## amorphous Ga-Zn-O with Ga:Zn = 5:1, Ga atom (bonded to 5 O; 3.84 Å from the defect) at an O vacancy holding two H (charge +2; as one H on metal and a hydroxyl; the missing O was bonded to 2 Ga and 2 Zn; nearest metals Ga at 1.8 Å, Zn at 2.2 Å, Ga at 2.3 Å, Zn at 2.5 Å and Ga at 3.2 Å)
LAK on r²SCAN geometries results
remark: such values missed their lab check; a learned potential made the glass
⁷¹Ga quadrupolar coupling constant C_Q: -24.6 MHz

## amorphous InGaZnO4 (a-InGaZnO4), O atom (bonded to 1 In, 1 Ga and 2 Zn; 3.59 Å from the defect) at an O vacancy (charge +2; the missing O was bonded to 1 In, 1 Ga and 2 Zn; nearest metals Zn at 1.9 Å, Ga at 2.1 Å, Zn at 2.5 Å, In at 3.0 Å and Ga at 3.1 Å)
LAK on r²SCAN geometries results
remark: such values missed their lab check; a learned potential made the glass
NQCC C_Q for ¹⁷O: 2.57 MHz

## CaNi4Sn2 (No. 140), r2SCAN structure
r²SCAN results
v_F (Fermi-surface average): 3.90 ×10⁵ m/s

## OH-terminated α-cristobalite SiO2(101), 4.9 single SiOH/nm², reaction O-SiMe3* + OH → O-SiMe2(CH2)* + H2O (hydrogen abstraction by a radical; following O-H* + SiMe3(NMe2) → O-SiMe3* + HNMe2; the grafted Si is bonded to one O of the surface), 1.63 nm² cell
RPBE//r²SCAN+rVV10 results
remark: not checked against measurements; no saddle was found
overall kinetic barrier for reaction and desorption (largest cumulative climb between any state and a later one): 0.00 eV

## BN (F-43m), vacancy of N, charge -1
r²SCAN results
remark: the vacancy's electrons may be shared out unevenly
mean Bader charge on 4 B atoms at 1.5 Å from the defect centre: 1.49 e
mean Bader charge on 4 N atoms at 2.5 Å from the defect centre: -2.14 e
mean Bader charge on 8 N atoms at 2.6 Å from the defect centre: -2.23 e

## HfCp(NMe2)3 adsorbed on bare Ta(110), coverage 0.81 per nm², intact
vdW-DF2 results
remark: the same calculation in r2SCAN+rVV10 missed its lab check
adsorption energy (negative if bound): -1.23 eV

## bare TiSi2(001) in the C54 phase, reaction Hf(NMe2)4 → Hf(NMe2)3* + NMe2* (Hf(NMe2)4 = tetrakis(dimethylamido)hafnium), 1.57 nm² cell
r²SCAN+rVV10 results
remark: the slab has a lower form
net Bader charge of the reacting Hf atom at the TS: 2.14 e
net Bader charge of the reacting N atom at the TS: -1.21 e

## diamond cubic Si, gold substitutional paired with an interstitial hydrogen atom, charge +1, spin 1/2, about C1 symmetry, nucleus: Si with 3 Si at 2.33 to 2.36 Å and 1 Au at 2.49 Å, with the most spin
HSE results
Voronoi spin population of the atom: 0.258 electrons
spin-up minus spin-down s occupation in the atom's PAW sphere: 0.013 electrons
atomic p spin population ρ_p (PAW sphere): 0.104 electrons

## aqueous [Ni(C7H5N2)(H2O)5]⁺, octahedral, triplet, ligand bound by 1 ring N; ligand, in any protonation state: benzimidazole
B3LYP-D4/C-PCM with no outer waters results
maximum harmonic vibrational wavenumber: 3826 cm-1

## bare (010)-oriented β-Ga2O3 surface, C atom (in C5HF6O2; bonded to O and 2 C) of reacted hexafluoroacetylacetone (enol) (split into C5HF6O2 (on Ga and O) and H (on O)), coverage 0.73 per nm²
r²SCAN ΔSCF on r²SCAN+rVV10 geometries results
remark: not checked against measurements; the surface is metastable, as it has a lower form; other products may be lower; less sure, as electrons probably drifted into a level that the hole pulls down
C 1s core-electron binding energy (CEBE) shift relative to C attached to O and 2 C in hexafluoroacetylacetone vapor, with heavy neighbors 1.31, 1.36 and 1.52 Å away: -0.89 eV
final-state (screening) part of the C 1s shift (relative to C bonded to O and 2 C in gaseous Hhfac, 1.31, 1.36 and 1.52 Å from its heavy neighbours): -1.16 eV

## aqueous half-reaction [Cu(C2H4NO2)(H2O)4]⁺ + e⁻ ⇌ [Cu(C2H4NO2)(H2O)] + 3 H2O, ligand, in any protonation state: glycinate
r²SCAN-D4/SMD//B3LYP-D4 with 12 explicit outer waters results
remark: the method's mean absolute error on like measurements is 0.30 V
standard electrode potential vs SHE: -0.20 V

## monoclinic HfO2 (P21/c), In on Hf's site next to a vacancy of O, charge -1, on the O site with 3 Hf at 2.04 to 2.14 Å
r²SCAN results
remark: such values missed their lab check
initial-state O 1s core-level binding energy shift relative to the pristine crystal for an atom 3.0 Å from the defect center (2nd highest value among 3 inequivalent site types at that distance): -0.01 eV
initial-state O 1s ΔBE referenced to the defect-free host (1 atom, distance to defect center 3.0 Å, algebraic maximum over 3 nonequivalent sites at that distance): 0.13 eV
O 1s initial-state CLS (binding-energy scale, perfect-crystal reference) of one atom at a distance of 3.1 Å from the defect centre: -0.07 eV
oxygen 1s initial-state core-level shift (CLS) in binding energy with respect to the pristine crystal, for the one atom with the lower value among 2 inequivalent types 3.6 Å from the center of the defect: -0.89 eV
initial-state ΔE_B(O 1s) w.r.t. perfect crystal (one atom at r = 3.6 Å from defect center, higher-valued of 2 site types at this r): -0.82 eV
O 1s initial-state CLS (binding-energy scale, perfect-crystal reference) of one atom at a distance of 3.7 Å from the defect centre: -0.05 eV

## gas-phase dissociation nBu⁺ (rearranged) → CH3CH2CH2CH + H⁺, parent molecule: butyl radical
ωB97M-V//ωB97X-D3(BJ) results
remark: not checked against measurements; a ground state's spin is unsure
dissociation energy at 0 K: 11.10 eV

## Ru(0001), with a quarter layer of O in hcp hollows (2×2), O atom (bonded to C and Si, and to Ru of the surface; one of 2 alike) of intact adsorbed Si(OEt)4, coverage 0.99 per nm²
PBEsol ΔSCF on r²SCAN+rVV10 geometries results
remark: not checked against measurements
core-level O 1s binding-energy shift (relative to O bonded to C and Si in gaseous Si(OEt)4, after adding the adsorbate-free surface's work function): 0.09 eV

## P-4m2 Si3Ge doped with 1.5×10²¹ cm⁻³ In (4.17% of the Si sites), ordered alloy, periodic array of neutral dopants, site beside 2 Si and 2 Ge, at the undoped r2SCAN lattice, site symmetry mm2, no spin-orbit coupling
HSE06 on r²SCAN geometries results
remark: this method missed its lab check; another form is close in energy, and other methods may prefer it
plasma effective mass of holes (undoped host, rigid bands, same carrier density): 0.375 m₀
rigid-band unscreened plasma energy of the pristine host at equal hole density: 2.36 eV

## Si(OH)3-OAs(OH)2 + H3PO4 reaction (aqueous, Si-O cleavage, As-doped oxide cluster model), 3 further explicit waters, etchant at 1 mol/L, an alternative to the lowest path found, associative path
ωB97M-V/C-PCM//B3LYP-D4 results
remark: this method missed its lab check
Gibbs energy of activation at 25 °C taken as the largest increase from the reactants or any preceding minimum: 83.1 kJ/mol

## intact O2 molecule in the interstitial space of amorphous In–Ga–Zn oxide (In/Ga/Zn = 2/3/1), mean over sites beside voids, Fermi level at the conduction band minimum, against O2 gas
r²SCAN results
remark: a learned potential made the glass; not checked against measurements, and a related check on crystals missed; without dispersion
E_f (q = 0): 0.60 eV
E_f (q = -1): 0.25 eV
E_f (q = -2): -0.27 eV

## amorphous In-Zn-O with In:Zn = 1:3, O vacancy holding two H (charge +1; as two H on metals; the missing O was bonded to 1 In and 3 Zn; nearest metals In at 1.9 Å, Zn at 2.1 Å, Zn at 2.2 Å, Zn at 2.4 Å and In at 3.3 Å)
r²SCAN results
remark: not checked against measurements; a learned potential made the glass; the structure isn't a minimum in HSE06; this form is never the stable one in HSE06
standard deviation of the complete electron paramagnetic resonance line shape from hyperfine coupling to indium, gallium and hydrogen nuclei: 12.2 mT
square root of the second central moment of the full EPR spectrum due to In, Ga and H hyperfine interactions without the nucleus contributing most: 3.0 mT
spin PR (fraction of the ~150-atom supercell): 0.048

## the aqueous equilibrium [VO(O2)(OH)(H2O)3] + H2O2 ⇌ [VO(HO2)(O2)(H2O)] + 3 H2O, ligand, in any protonation state: peroxide
ωB97M-V/C-PCM//B3LYP-D4 with no outer waters results
remark: not checked against measurements, and ωB97M-V/SMD's mean absolute error on binding constants is 8.1 log units
log10(K_eq) at T = 25 °C: 6.8

## amorphous In-Ga-Zn oxide (In:Ga:Zn = 1:3:6), Ga atom (bonded to 4 O at 1.78 to 1.88 Å), defect-free, quenched sample 2
r²SCAN with semicore states results
remark: such values missed their lab check; a learned potential made the glass
⁷¹Ga quadrupolar coupling constant C_Q: -21.0 MHz

## layer of atomic N on the Ir(111) surface, 5.2 N atoms/nm²
BEEF-vdW on rescaled rev-vdW-DF2 geometries results
remark: the same calculation in rev-vdW-DF2 missed its lab check on pure metals; metastable, as a structure with two adatoms bonded lies lower
mean adsorption energy per N atom (N taken from gaseous NH3 minus 3/2 H2, negative if exothermic): 0.89 eV

## an isolated pair of neutral Rh and Pb atoms, lowest electronic state found, the interaction energy over the bare nuclei's repulsion
scalar-relativistic r²SCAN results
remark: not checked against measurements; lacks spin-orbit coupling, which matters here
screening function φ(1.1 Å): 0.00412
screening function φ(1.2 Å): 0.00293
screening function φ(1.3 Å): 0.00207
screening function φ(1.4 Å): 0.00144
screening function φ(1.5 Å): 0.000968
screening function φ(1.6 Å): 0.000628

## beta-Si3N4, hafnium dopant on a silicon site, charge -1, spin 1/2, about Cs symmetry, nucleus: Si with 4 N at 1.68 to 1.78 Å, 2.9 Å from the atom with the most spin, mean of 2 alike
r²SCAN on HSE06 geometries results
remark: the isotropic part lacks core polarization
²⁹Si isotropic hyperfine coupling constant: -0.02 MHz
²⁹Si dipolar hyperfine coupling T (A∥ = a_iso + 2T): -6.66 MHz

## amorphous In-Zn-O with In:Zn = 1:5, Zn atom (bonded to 5 O; 2.63 Å from the defect) at interstitial H (charge -1; as a hydroxyl; nearest metals Zn at 2.4 Å, Zn at 2.5 Å, Zn at 2.5 Å, Zn at 2.5 Å and Zn at 2.6 Å)
LAK on r²SCAN geometries results
remark: such values missed their lab check; a learned potential made the glass; it may ionize in a larger cell; metals trap two of the electrons, and in HSE06 such forms are almost never as stable as charge +1
⁶⁷Zn quadrupole coupling C_Q (eQV_zz/h): 14.0 MHz